First-principles data

We ran DFT (r2SCAN) on Cu4 Fe1 Ge2 S8 Zn1 [#38] and found that its theoretical density is 4.37 g cm⁻³, its energy relative to the most stable decomposition products is 2 meV/atom and its E_coh is 3.84 eV/atom.
When Fe6CoSn [R-3m] is calculated with DFT (r2SCAN), the theoretical density is 8.39 g cm⁻³, the E_coh is 4.49 eV/atom and the density of states at the Fermi energy is 0.517 per eV per atom.
When Bi2 F9 O6 Y5 [#39] is calculated with DFT (r2SCAN), the theoretical density is 6.26 g cm⁻³, the energy relative to the most stable decomposition products is 19 meV/atom and the E_coh is 5.89 eV/atom.
Experimentally, Ca1 O8 Re2 (phase not stated) has a density of 4.94 g/cm³. We ran DFT (r2SCAN) on Ca1 O8 Re2 [#147] and found that its theoretical density is 4.95 g cm⁻³, its energy relative to the most stable decomposition products is -162 meV/atom and its E_coh is 5.80 eV/atom.
Experimentally, BiSe (P-3m1) has a density of 8.4 g/cm³ (hexagonal). We ran r2SCAN+rVV10 on nevskite (BiSe) [P-3m1] and found that its theoretical density is 7.96 g cm⁻³, its energy relative to the most stable decomposition products is 5 meV/atom, its E_coh is 2.98 eV/atom and its density of states at the Fermi energy is 0.06 per eV per atom.
When Li2 O8 Pb1 Sr1 V2 [#7] is calculated with DFT (r2SCAN), the theoretical density is 4.53 g cm⁻³ and the E_coh is 5.41 eV/atom.
When B2 O6 Sc1 Y1 [#148] is calculated with DFT (r2SCAN), the theoretical density is 3.83 g cm⁻³, the energy relative to the most stable decomposition products is 11 meV/atom and the E_coh is 7.07 eV/atom.
Measurements on Mo2 O8 Zr1 (monoclinic, C2/c) find a density of 4.771 g/cm³ (powder, X-ray density, X-ray diffraction). We ran rev-vdW-DF2 on Mo2 O8 Zr1 [#12] and found that its theoretical density is 3.89 g cm⁻³ and its energy relative to the most stable decomposition products is 14 meV/atom.
When Cr1 Nb1 O6 Ti1 [#149] is calculated with DFT (r2SCAN), the theoretical density is 5.13 g cm⁻³, the energy relative to the most stable decomposition products is 37 meV/atom and the E_coh is 6.40 eV/atom.
When Au1 O8 Ta3 [#72] is calculated with DFT (r2SCAN), the theoretical density is 10.55 g cm⁻³, the energy relative to the most stable decomposition products is 66 meV/atom and the E_coh is 6.82 eV/atom.
As measured, HBO2 (I, cubic, P-43n) has a density of 2.486 g/cm³. When HBO2 [Cc] is calculated with DFT (r2SCAN), the theoretical density is 2.58 g cm⁻³ and the E_coh is 5.51 eV/atom.
When Be2 Co1 Ti1 [#139] is calculated with DFT (r2SCAN), the theoretical density is 5.00 g cm⁻³, the E_coh is 4.46 eV/atom and the density of states at the Fermi energy is 0.419 per eV per atom.
When SrLa2O4 [I-42d] is calculated with DFT (r2SCAN), the theoretical density is 6.64 g cm⁻³, the energy relative to the most stable decomposition products is 66 meV/atom and the E_coh is 6.42 eV/atom.
We ran DFT (r2SCAN) on Ru1 Si4 V11 [#121] and found that its theoretical density is 6.31 g cm⁻³, its energy relative to the most stable decomposition products is -6 meV/atom, its E_coh is 5.35 eV/atom and its density of states at the Fermi energy is 0.90 per eV per atom.
We ran DFT (r2SCAN) on Pr4Sn3Sb8 [C2/m] (no spin) and found that its theoretical density is 7.05 g cm⁻³ and its density of states at the Fermi energy is 0.317 per eV per atom.
We ran DFT (r2SCAN) on Cu1 Hf1 Nb2 [#12] and found that its theoretical density is 10.23 g cm⁻³, its energy relative to the most stable decomposition products is 31 meV/atom, its E_coh is 5.84 eV/atom and its density of states at the Fermi energy is 1.01 per eV per atom.
When NaLiBeF4 [I-4] is calculated with DFT (r2SCAN), the theoretical density is 2.49 g cm⁻³, the energy relative to the most stable decomposition products is 38 meV/atom and the E_coh is 4.68 eV/atom.
We ran DFT (r2SCAN) on Ge1 H2 Sc1 Si1 Tb1 [#38] and found that its theoretical density is 6.00 g cm⁻³, its energy relative to the most stable decomposition products is 44 meV/atom and its density of states at the Fermi energy is 0.17 per eV per atom.
When Cu3 K1 Re6 S8 Te3 [#161] is calculated with DFT (r2SCAN), the theoretical density is 7.01 g cm⁻³ and the E_coh is 4.74 eV/atom.
Measurements on Ba3 Cr2 O8 (hexagonal, R-3m) find a density of 5.25 g/cm³ (298 K). We ran r2SCAN+U on Ba3 Cr2 O8 [#15] and found that its theoretical density is 5.24 g cm⁻³ and its energy relative to the most stable decomposition products is -34 meV/atom.
When Ag1 Cd1 O4 V1 [#62] is calculated with DFT (r2SCAN), the theoretical density is 5.94 g cm⁻³, the energy relative to the most stable decomposition products is -22 meV/atom and the E_coh is 4.61 eV/atom.
We ran r2SCAN+rVV10 on Ag2 Cd3 I18 Mg5 [#5] and found that its theoretical density is 5.05 g cm⁻³, its energy relative to the most stable decomposition products is 14 meV/atom and its E_coh is 2.53 eV/atom.
When Sc3Rh4Sb3 [Imm2] is calculated with DFT (r2SCAN), the theoretical density is 8.03 g cm⁻³, the energy relative to the most stable decomposition products is -39 meV/atom, the E_coh is 5.17 eV/atom and the density of states at the Fermi energy is 0.27 per eV per atom.
When O9 P2 Sn2 [#62] is calculated with DFT (r2SCAN), the theoretical density is 3.98 g cm⁻³, the energy relative to the most stable decomposition products is 74 meV/atom and the E_coh is 5.07 eV/atom.
We ran DFT (r2SCAN) on Cu6 Ga6 Zr1 [#71] and found that its theoretical density is 8.19 g cm⁻³, its energy relative to the most stable decomposition products is -29 meV/atom, its E_coh is 3.82 eV/atom and its density of states at the Fermi energy is 0.22 per eV per atom.
When F24 Ge4 Hg9 Y2 [#2] is calculated with r2SCAN+D4, the theoretical density is 7.26 g cm⁻³, the energy relative to the most stable decomposition products is 33 meV/atom and the density of states at the Fermi energy is 0.05 per eV per atom.
We ran r2SCAN+U on NiGe2O5 [R3] and found that its theoretical density is 4.98 g cm⁻³ and its energy relative to the most stable decomposition products is 87 meV/atom.
We ran DFT (r2SCAN) on Ba2 Cs1 O8 Tl1 V2 [#4] and found that its theoretical density is 5.55 g cm⁻³, its energy relative to the most stable decomposition products is 1 meV/atom and its E_coh is 5.50 eV/atom.
When C4 Cs3 Na1 Pd2 [#8] is calculated with DFT (r2SCAN), the theoretical density is 4.17 g cm⁻³, the energy relative to the most stable decomposition products is 93 meV/atom and the E_coh is 4.17 eV/atom.
We ran DFT (r2SCAN) on Bi1 Ni6 O8 [#225] and found that its theoretical density is 7.42 g cm⁻³, its E_coh is 4.47 eV/atom and its density of states at the Fermi energy is 0.167 per eV per atom.
When O9 Pb3 Sb4 [#146] is calculated with DFT (r2SCAN), the theoretical density is 6.19 g cm⁻³, the energy relative to the most stable decomposition products is 95 meV/atom and the E_coh is 4.03 eV/atom.
We ran DFT (r2SCAN) on As3 Ca2 S1 Te1 Tm3 [#8] and found that its theoretical density is 6.44 g cm⁻³ and its energy relative to the most stable decomposition products is 112 meV/atom.